DFT results

homogeneous gas reaction MoO₂Br₂ + HCHO → Mo(HCOO)(OH)Br₂ (addition route) by PW6B95-D3(BJ)//ωB97X-D3(BJ) (remark: not checked against measurements) -> enthalpy of the transition state at 298 K relative to the separated reactants for step 2 of 2 on the triplet pathway 223.5 kJ/mol
a-AlOF, reaction Al(PMe3)2* + 3 F* → Al vacancy + AlF3(PMe3)2(g) at a top Al atom (originally bonded to 4 F and 2 O), surface: rebuilt, cell area: 1.39 nm² by r2SCAN+rVV10 (remark: not checked against measurements; a state may be metastable; one site of one small amorphous model) -> etch product desorption energy 4.05 eV
gas-phase reaction Ga(hfac)3 + H2O → Ga(OH)(hfac)2 + Hhfac, hfac: hexafluoroacetylacetonato by PBE0-D3(BJ) (remark: not checked against measurements) -> ΔH_rxn at 298 K 75.9 kJ/mol, reaction entropy at 298 K and 1 bar 72 J/(mol K)
a 6-atom Ni cluster on bare monoclinic HfO2(-111), lowest form found, unreacted with the surface by rev-vdW-DF2 (remark: the same calculation in r2SCAN+rVV10 missed its lab check) -> E_form per atom (vs. bulk metal) 1.42 eV, fragmentation energy into adsorbed clusters of 4 and 2 atoms 1.84 eV, fragmentation energy into adsorbed clusters of 3 and 3 atoms 2.34 eV
AlMe2Cl adsorbed on bare NiSi(010), in the setting Pnma, whose b is the shortest axis, intact molecule, surface coverage 0.89 nm^-2 by r2SCAN+rVV10 (remark: not checked against measurements; the thin slab distorts; the surface is metastable, as it has a lower form; at best metastable, as a reacted form is lower in r2SCAN+rVV10) -> E(adsorbate/surface) − E(surface) − ½E([AlMe2Cl]2) -1.18 eV
amorphous indium gallium zinc oxide with an atomic ratio of In:Ga:Zn = 4:2:3, O atom (bonded to 2 In, 1 Ga and 1 Zn; 2.47 Å from the defect) at an O vacancy holding one H (charge +1; as H on metal; the missing O was bonded to 2 In and 2 Zn; nearest metals Zn at 1.8 Å, Zn at 1.9 Å, In at 2.0 Å, In at 2.6 Å and In at 3.7 Å) by DFT (r2SCAN) (remark: not checked against measurements; a learned potential made the glass; without the cell's charged background, about 0.2 eV higher per unit of positive charge; with the core hole its sign may differ) -> O 1s XPS binding energy shift (initial-state approximation) referenced to the mean of all O sites in the defect-free film 0.22 eV, initial-state oxygen 1s core-electron binding energy minus that of the same atom without the defect 0.43 eV
gas-phase reaction TaCl4(NHEt) → TaCl4(NH2) + C2H4 by CCSD(T)//PBE0-D3(BJ) (remark: not checked against measurements) -> ΔH_rxn at 298 K 73.6 kJ/mol
oxygen vacancy near the HfO₂/Si(001) interface, depth 4.2 Å in a-HfO₂ from interface 2, the lower face of Si(001), with 3 Hf nearest neighbours by DFT (r2SCAN) (remark: one site in one model; a metastable level in HSE06; the same calculation in HSE06 missed its lab check) -> ε(+1/0) − E_VBM, Si 0.75 eV
outward diffusion of N at the ferromagnetic Co(0001) surface, 2.1 N/nm², most stable site at 2.15–4.3 Å depth → most stable site at depth ≤ 2.15 Å by BEEF-vdW + harmonic transition-state theory on rescaled rev-vdW-DF2 geometries and vibrations -> log₁₀(k/s⁻¹) at 200 °C -2.3, log₁₀(k/s⁻¹) at 300 °C 0.4, log₁₀(k/s⁻¹) at 400 °C 2.2
ligand exchange [WO(OH)₃(H₂O)₂] + Cl⁻ + H⁺ ⇌ [WOCl(OH)₂(H₂O)₂] + H₂O in water by PBE0-D3(BJ)/SMD//B3LYP-D4 with 12 explicit outer waters (remark: not checked against measurements, and ωB97M-V/SMD's mean absolute error on binding constants is 1.8 log units) -> logarithm of the equilibrium constant (log_10 K) at 25 °C -0.5
W (Im3̄m, cubic), crystal surface cut parallel to the (7 7 2̄) plane, unreconstructed (110) vicinal by r2SCAN+rVV10 on rescaled PBEsol geometries (remark: not checked against measurements) -> specific surface energy 4.1 J/m²
Re substituting for Mo at the Σ9 (114)[1-10] symmetric tilt grain boundary in bcc Mo, boundary decorated with one Re atom per 0.21 nm², elongated along its normal at 0 K with the cross-section held fixed, bicrystal cell of 36 sites, smallest width 4.5 Å, interboundary distance 14 Å by DFT (r2SCAN) (remark: not checked against measurements) -> relative difference in ideal tensile strength (segregated minus clean boundary) 16.8 %
β-Si₃N₄(0001) surface with OH and NH densities of 6.0 and 6.0 nm⁻², respectively, reaction O-H* + MoOF4 → O-MoOF3* + HF, 1.50 nm² periodic slab, gas held at 10 Pa by transition-state theory on r2SCAN+rVV10 (remark: this method missed its lab check on sticking probabilities; from a constrained structure, not a true saddle; the slab has a lower form; with estimated vibrations) -> log10 of the fraction of impinging molecules that react at 250 °C -4.8
decomposition of surface-bound CH₃CH₂I to surface-bound CH₂CH₂I and H on Ru(0001) with 5.9 coadsorbed CH₃ per nm², slab area 1.02 × 10⁻¹⁴ cm² per cell by r2SCAN+rVV10//rev-vdW-DF2 (remark: the same calculation in rev-vdW-DF2 missed its lab check on clean surfaces' barriers; an adsorbed state may be short-lived; the saddle is mainly another motion than the bond's breaking; further bonds break past the saddle; the top lies below the separated reactants or products) -> reverse reaction barrier with respect to separately adsorbed products -0.09 eV
amorphous indium gallium zinc oxide with an atomic ratio of In:Ga:Zn = 3:1:1, Ga atom (bonded to 4 O; 3.59 Å from the defect) at an O vacancy holding one H (charge +1; as H on metal; the missing O was bonded to 3 In; nearest metals In at 2.0 Å, In at 2.1 Å, In at 2.2 Å, In at 3.2 Å and Ga at 3.6 Å) by LAK on r2SCAN geometries (remark: such values missed their lab check; a learned potential made the glass) -> C_Q(⁷¹Ga) -18.3 MHz
bare TiN(100), (2,4-dimethylpentadienyl)(ethylcyclopentadienyl)ruthenium adsorbed on a full inhibitor layer of ethanol (bound by EtOH → C2H5O* + ½ H2; 6.7 per nm²), 1.78 nm² cell by transition-state theory on optB88-vdW//r2SCAN+rVV10 (remark: not checked against measurements; with estimated vibrations) -> common logarithm of k_des in s⁻¹ for the molecularly adsorbed species leaving intact at 150 °C 11.5, common logarithm of k_des in s⁻¹ for the molecularly adsorbed species leaving intact at 250 °C 12.9
the gas-phase dissociative ionization e⁻ + AsBr → As + Br⁺ + 2 e⁻ by B2GP-PLYP-D3(BJ)//ωB97X-D3(BJ) (remark: not checked against measurements) -> thermochemical threshold Eth(0 K) 14.26 eV
Pd substituting for one Ru atom at a depth of 1.3 Å in Al-terminated RuAl(100) by RPBE on rescaled rev-vdW-DF2 geometries (remark: the same calculation in rev-vdW-DF2 missed its lab check on pure metals) -> Pd-for-Ru substitution energy vs. solid palladium and ruthenium -0.49 eV, solute segregation energy (zero at the corresponding site 4.3 Å deep, negative where this site is more stable) 0.42 eV
MoOI₃(ads) → MoOI₂(ads) + I(ads) on hexagonal MoSi₂(101̄1) (Si termination) by rev-vdW-DF2 (remark: this method missed its lab check; the surface itself rearranges) -> transition-state energy relative to the adsorbed reactant 0.01 eV
V(110) surface by DFT (PBEsol) -> E_vac − EF 4.9 eV
wurtzite GaN alloyed with Sr and Zr at 4.17% and 4.17% of the cation sites, respectively, zero external stress, random alloy modelled by one Ga₄₄Sr₂Zr₂N₄₈ SQS by hybrid DFT (HSE06) (remark: not checked against measurements) -> vL along c at constant D 7.60 km/s
the reaction SiH3I* → SiH2I* + H* on Si-terminated C49-TiSi2(021) (axes a < c < b) by harmonic transition-state theory on r2SCAN+rVV10//rev-vdW-DF2 (remark: the same calculation in rev-vdW-DF2 missed its lab check on barriers; it probably has a faster way to split; further bonds break past the saddle) -> decadic logarithm of the forward rate coefficient in s⁻¹ at 200 °C 12.4, decadic logarithm of the forward rate coefficient in s⁻¹ at 300 °C 12.3, decadic logarithm of the forward rate coefficient in s⁻¹ at 400 °C 12.3, log10 of the reverse reaction rate per site in s⁻¹ at unit coverages and 300 °C 1.2, log10 γ at 300 °C, γ = reaction probability per gas-surface collision -1.1
porous OSG (SiCOH) network of composition Si₂₇C₁₈O₄₅H₅₄ with three Si atoms for every two methyl groups, reaction Si-O + H2 → Si-H + H-O of one molecule with one Si-O bond, attack at the Si of one SiO4 unit, 1.61 Å bond taken as typical, leaving O shared by 2 Si with a bridging angle of 143° by rev-vdW-DF2 on r2SCAN+rVV10 geometries (remark: the same calculation in r2SCAN+rVV10 missed its lab check on reaction energies; the glass is a bond-switching model) -> reaction energy ΔE referenced to the isolated molecule and the bare glass, negative if favorable 1.18 eV
B20 PtAl (P2₁3, cubic) by r2SCAN+rVV10//rev-vdW-DF2 -> formation enthalpy at 298 K including harmonic vibrational contributions -1.091 eV per atom